RhCoZnSn (space group F-43m), (110) surface, 4.3 Å film | r²SCAN | calculated electronic band gap 0.00 eV
FeF2 (space group C2/m), (110)-oriented surface, film thickness 6.5 Å | HSE06 (remark: not the ground state) | calculated electronic band gap 2.85 eV
CoSbS3 (space group C2/m), atomically thin sheet, number of layers: 1 | r2SCAN+rVV10 (remark: doubtful: the gap is so narrow that the bands may be crossed or inverted) | calculated electronic band gap 0.11 eV
Sr2Ag2ZrS5 (space group C2/m) | TASK | calculated electronic band gap 1.07 eV